First-principles data

Within LDA, Ta₄WRu (No. 123) is found to have a density of states within about 0.4 eV of the Fermi level of 0.589 states/eV per atom.
ordered Mg₀.₆Zn₀.₂Cd₀.₂ (No. 8) was studied in rev-vdW-DF2, where its density of states within about 0.4 eV of the Fermi level equals 0.330 states/eV per atom.
MoTaNbC₃ (No. 164) was studied in r2SCAN, where its density of states within about 0.4 eV of the Fermi level equals 0.411 states/eV per atom.
Within PBEsol, TaTiNb4Si4 (P4/m) is found to have a density of states within about 0.4 eV of the Fermi level of 0.517 states/eV per atom.
Y₃LuAl₄ (No. 229) was studied in LDA, where its density of states within about 0.4 eV of the Fermi level equals 0.414 states/eV per atom and its energy of mixing from YAl and LuAl in the Pm-3m structure equals 5.935 meV/atom.
Ti₂W₂Co₂CuPt (No. 69) was studied in rev-vdW-DF2, where its density of states within about 0.4 eV of the Fermi level equals 0.952 states/eV per atom.
ZnIr₂Sn₂ (No. 12) was studied in optPBE-vdW, where its density of states within about 0.4 eV of the Fermi level equals 0.465 states/eV per atom.
Within r2SCAN+SOC, SrPd4Ag (F-43m) is found to have a density of states within about 0.4 eV of the Fermi level of 0.593 states/eV per atom.